First-principles data

With r²SCAN, we obtain for Ba3Hf2ZrP6 (space group C2/m) an average volume per atom of 24.7 A^3/atom.

With HSE06, we obtain for Pt substituting for Pd (site 3 of 3) in La2Pd4InSi3 (space group P-4m2) (1 in 16) a ΔE_sub of -0.53 eV.